Calculated properties

Fe₂Rh₆Pd in C2/m / r²SCAN / formation energy: -0.05 eV/atom
TlTmTe₂ in R3̄m / r²SCAN+rVV10 / elastic constant (C11): 67.9 GPa / elastic constant (C12): 18.0 GPa / elastic constant (C13): 26.0 GPa / elastic constant (C33): 61.6 GPa / elastic constant (C44): 30.4 GPa / elastic constant (C14): 13.0 GPa
Cs₂LiInBi₂ in Ibam / r²SCAN+rVV10 / gap slope with pressure: -64.8 meV/GPa / computed gap slope with log volume: 1.11 eV / computed least direct gap slope with log volume: 0.53 eV / hydrostatic bulk modulus: 17.1 GPa
K₅La₄Si₄O₁₆F in I4̄ / r²SCAN / bulk modulus: 92 GPa
Cs2Pu2F7 in Cmmm / r²SCAN / sizes of spin moments (with spin-orbit coupling, Pu): 4.64 μB / net spin moment (with spin-orbit coupling): 10.71 μB per formula unit
ScSe₂I₂ in P1̄ / r²SCAN+rVV10 / electrons per atom (filled shells, Sc 3d): 1.7 / electrons per atom (filled shells, Se 4p): 4.1 / band centre from the valence band top (filled shells, Se 4p): -2.91 eV / electrons per atom (filled shells, I 5p): 5.4 / band centre from the valence band top (filled shells, I 5p): -1.64 eV
C₁₆H₈Cl₃Cu₂N₄S₄Se₄ in P1̄ / r²SCAN+rVV10 / states at the Fermi level per eV per atom of its element (Cl 3p): 0.23
Nd₅As₂O₁₀Cl in C2/m / r²SCAN / electron mass (along c): 0.73 m_e / electron mass (normal to the bc plane): 0.85 m_e / electron mass (along b): 0.93 m_e